First-principles data

[SevenNet-0+D3(BJ) (machine-learned potential)] Ca4O3F2 in C2/m: frequency of the lowest Γ-point optical mode (negative values denote imaginary frequencies) = 117.3 cm^-1
[SevenNet-l3i5 (machine-learned potential)] Mg2Si3O8 in #12: frequency of the lowest Γ-point optical mode (negative values denote imaginary frequencies) = 244.5 cm^-1